DFT results

We ran LDA on LaYO2H2 (P-4m2) (periodic 2/2 multilayer) and found that its formation energy from the elements is -2.5 eV atom⁻¹.
We ran r2SCAN on InAlGa2P4 (Amm2) and found that its formation energy from the elements is -0.5 eV atom⁻¹.
We ran PBEsol on BaZnIn (C2/m) and found that its formation energy from the elements is -0.3 eV atom⁻¹.
We ran PBEsol on Al2PSb (Cm) and found that its formation energy from the elements is -0.3 eV atom⁻¹.